Q: What does transition-state theory on r2SCAN+rVV10 give for the reaction Ru(tmm)(CO)3 → C7H5O3Ru* + H* (by C-H scission; Ru(tmm)(CO)3 = tricarbonyl(trimethylenemethane)ruthenium) at a full inhibitor layer of benzaldehyde (bound by benzaldehyde → C7H5O* + ½ H2; 2.5 per nm²) on clean Ru(0001) (1.57 nm² supercell, gas pressure 10 Pa) (remark: not checked against measurements; the inhibitors move aside, over an unknown barrier; with estimated vibrations)?
A: The log10 of the prefactor of the reaction from the adsorbed state in s⁻¹ (250 °C) is 12.5 and the log10 of the rate constant of the reaction from the adsorbed state in s⁻¹ (250 °C) is -6.5.